Relaxed structures from a DFT study of the reaction La* + HfCl4(g) → [1 Hf in La's place, with 1 Cl adsorbed]* + LaCl3(g) at a top La atom (originally bonded to 6 O) on bare hexagonal La2O3(0001)

They can include metastable forms and reference structures, such as a clean host or a free molecule. Learned potentials proposed many of the starting structures, and made any amorphous part.

A slab (ClHfLa35O54), relaxed in r2SCAN+rVV10 with the first 45 atoms held:
91
Lattice="11.7859 0 0 -5.893 10.2069 0 0 0 30" pbc="T T F"
O 1.963 1.134 6
O 5.891 1.134 6
O 9.82 1.134 6
O -0.001 4.536 6
O 3.927 4.536 6
O 7.856 4.536 6
O -1.966 7.938 6
O 1.963 7.938 6
O 5.891 7.938 6
La -0.001 2.267 6.603
La 3.928 2.267 6.603
La 7.856 2.267 6.603
La -1.965 5.67 6.603
La 1.963 5.67 6.603
La 5.892 5.67 6.603
La -3.93 9.072 6.603
La -0.001 9.072 6.603
La 3.928 9.072 6.603
O 3.926 0 8.106
O 7.855 0 8.106
O 11.784 0 8.106
O 1.962 3.402 8.106
O 5.891 3.402 8.106
O 9.819 3.402 8.106
O -0.002 6.805 8.106
O 3.926 6.805 8.106
O 7.855 6.805 8.106
La 1.96 1.131 9.585
La 5.888 1.131 9.585
La 9.817 1.131 9.585
La -0.005 4.533 9.585
La 3.924 4.533 9.585
La 7.853 4.533 9.585
La -1.969 7.936 9.585
La 1.96 7.936 9.585
La 5.888 7.936 9.585
O -0.004 2.265 10.241
O 3.924 2.265 10.241
O 7.853 2.265 10.241
O -1.968 5.668 10.241
O 1.96 5.668 10.241
O 5.889 5.668 10.241
O -3.933 9.07 10.241
O -0.004 9.07 10.241
O 3.924 9.07 10.241
O 2.021 7.971 11.95
O 9.828 1.087 12.002
O 5.837 1.157 12.006
O 3.918 4.475 12.006
O 5.855 7.965 12.002
O -0.019 4.55 12.108
O 7.853 4.534 12.065
O -1.962 7.916 12.112
O 1.984 1.143 12.171
La 7.851 2.239 12.692
La -0.057 2.263 12.711
La 3.963 2.288 12.694
La -2.01 5.644 12.7
La 2.01 5.709 12.697
La 5.864 5.677 12.692
La -3.965 9.026 12.711
La 0.055 9.095 12.696
La 3.915 9.064 12.712
O 7.678 0.187 14.137
O 3.992 6.556 14.137
O 9.771 3.033 14.195
O 5.905 3.417 14.25
O 7.509 6.94 14.196
O 0.667 7.192 14.239
O 5.87 10.185 14.238
O 1.876 3.625 14.377
O -1.807 10.021 14.38
O -1.77 5.781 15.046
La 1.923 1.108 15.68
La 5.928 1.109 15.729
La 9.749 1.137 15.681
La 7.842 4.531 15.715
La 3.927 4.577 15.726
Hf 1.804 7.843 15.745
La 5.861 7.877 15.683
La 0.06 4.52 15.799
La -1.94 7.998 15.797
O 3.568 8.864 15.912
O 3.901 2.251 16.213
O -0.009 2.254 16.334
O -3.939 9.07 16.331
O 7.83 2.299 16.362
O 5.905 5.633 16.365
O 1.938 5.992 16.466
O 0.27 8.889 16.469
Cl -2.127 5.582 17.907

A slab (ClHfLa35O54), relaxed in r2SCAN+rVV10 with the first 45 atoms held:
91
Lattice="11.7859 0 0 -5.893 10.2069 0 0 0 30" pbc="T T F"
O 1.963 1.134 6
O 5.891 1.134 6
O 9.82 1.134 6
O -0.001 4.536 6
O 3.927 4.536 6
O 7.856 4.536 6
O -1.966 7.938 6
O 1.963 7.938 6
O 5.891 7.938 6
La -0.001 2.267 6.603
La 3.928 2.267 6.603
La 7.856 2.267 6.603
La -1.965 5.67 6.603
La 1.963 5.67 6.603
La 5.892 5.67 6.603
La -3.93 9.072 6.603
La -0.001 9.072 6.603
La 3.928 9.072 6.603
O 3.926 0 8.106
O 7.855 0 8.106
O 11.784 0 8.106
O 1.962 3.402 8.106
O 5.891 3.402 8.106
O 9.819 3.402 8.106
O -0.002 6.805 8.106
O 3.926 6.805 8.106
O 7.855 6.805 8.106
La 1.96 1.131 9.585
La 5.888 1.131 9.585
La 9.817 1.131 9.585
La -0.005 4.533 9.585
La 3.924 4.533 9.585
La 7.853 4.533 9.585
La -1.969 7.936 9.585
La 1.96 7.936 9.585
La 5.888 7.936 9.585
O -0.004 2.265 10.241
O 3.924 2.265 10.241
O 7.853 2.265 10.241
O -1.968 5.668 10.241
O 1.96 5.668 10.241
O 5.889 5.668 10.241
O -3.933 9.07 10.241
O -0.004 9.07 10.241
O 3.924 9.07 10.241
O 7.805 4.534 11.95
O 1.937 7.961 11.949
O 5.877 1.149 11.979
O 9.855 1.151 12.03
O 3.981 4.545 12.015
O 5.877 7.898 12.044
O 0 4.496 12.106
O -1.936 7.963 12.138
O 1.923 1.108 12.247
La 1.998 5.683 12.647
La 3.958 2.282 12.711
La 7.862 2.259 12.683
La -2.037 5.621 12.654
La 5.941 5.651 12.692
La 0.061 9.134 12.675
La 3.878 9.077 12.697
La -0.063 2.268 12.786
La -3.972 8.985 12.764
O 7.927 6.638 14.001
O 7.884 0.124 14.057
O 9.59 3.537 14.061
O 5.87 3.316 14.223
O 4.156 0.092 14.271
O 2.217 3.667 14.281
O 0.355 6.806 14.289
O 3.476 6.937 14.255
O 5.656 9.908 14.266
O -0.006 2.337 15.54
La -1.785 7.935 15.546
La 7.899 4.543 15.622
La 0.087 4.632 15.605
Hf 1.971 7.693 15.583
La 2.01 1.086 15.714
La 5.945 1.102 15.702
La 3.914 4.497 15.746
La 9.751 0.99 15.754
La 5.768 8.073 15.856
O -3.793 8.97 15.883
O 5.86 5.748 16.064
O 0.326 8.883 16.114
O -1.876 5.704 16.18
O 3.491 8.857 16.237
O 7.896 2.265 16.308
O 3.919 2.232 16.402
O 1.967 5.933 16.485
Cl 0.015 0.152 17.82

A slab (ClHfLa35O54), relaxed in r2SCAN+rVV10 with the first 45 atoms held:
91
Lattice="11.7859 0 0 -5.893 10.2069 0 0 0 30" pbc="T T F"
O 1.963 1.134 6
O 5.891 1.134 6
O 9.82 1.134 6
O -0.001 4.536 6
O 3.927 4.536 6
O 7.856 4.536 6
O -1.966 7.938 6
O 1.963 7.938 6
O 5.891 7.938 6
La -0.001 2.267 6.603
La 3.928 2.267 6.603
La 7.856 2.267 6.603
La -1.965 5.67 6.603
La 1.963 5.67 6.603
La 5.892 5.67 6.603
La -3.93 9.072 6.603
La -0.001 9.072 6.603
La 3.928 9.072 6.603
O 3.926 0 8.106
O 7.855 0 8.106
O 11.784 0 8.106
O 1.962 3.402 8.106
O 5.891 3.402 8.106
O 9.819 3.402 8.106
O -0.002 6.805 8.106
O 3.926 6.805 8.106
O 7.855 6.805 8.106
La 1.96 1.131 9.585
La 5.888 1.131 9.585
La 9.817 1.131 9.585
La -0.005 4.533 9.585
La 3.924 4.533 9.585
La 7.853 4.533 9.585
La -1.969 7.936 9.585
La 1.96 7.936 9.585
La 5.888 7.936 9.585
O -0.004 2.265 10.241
O 3.924 2.265 10.241
O 7.853 2.265 10.241
O -1.968 5.668 10.241
O 1.96 5.668 10.241
O 5.889 5.668 10.241
O -3.933 9.07 10.241
O -0.004 9.07 10.241
O 3.924 9.07 10.241
O 7.853 4.593 11.945
O 1.96 7.978 11.938
O -1.951 7.891 12.019
O 5.87 7.888 12.019
O 5.827 1.119 12.067
O 9.88 1.118 12.068
O -0.042 4.529 12.064
O 3.962 4.529 12.065
O 1.96 1.18 12.323
La 7.853 2.291 12.65
La -2.015 5.633 12.689
La 5.934 5.631 12.69
La 1.959 5.71 12.676
La -3.933 9.004 12.721
La 0.007 9.041 12.667
La 3.914 9.04 12.667
La -0.065 2.324 12.792
La 3.985 2.322 12.792
O 6.142 3.441 14.031
O 9.567 3.443 14.031
O 7.853 0.053 14.122
O -3.929 6.848 14.164
O 1.958 3.845 14.329
O 0.402 6.936 14.269
O 3.513 6.933 14.27
O -1.914 9.849 14.269
O 5.833 9.842 14.268
La 6.023 0.98 15.6
La 9.682 0.978 15.601
O -0.109 2.187 15.615
O 4.03 2.192 15.616
La 7.854 4.472 15.607
Hf 1.959 7.784 15.568
La 1.962 1.059 15.668
La -1.917 7.955 15.736
La 5.839 7.957 15.74
La 0.149 4.559 15.828
La 3.769 4.563 15.826
O -1.888 5.647 16.107
O 5.808 5.648 16.102
O 0.317 8.905 16.227
O 3.601 8.903 16.229
O 7.853 2.209 16.321
O -3.933 9.061 16.412
O 1.958 6.084 16.514
Cl 1.959 3.154 17.822
